Calculated properties

Task: estimate the r2SCAN result for ScZr2In in I4/mmm, tetragonal.
Answer: bulk modulus K 87 GPa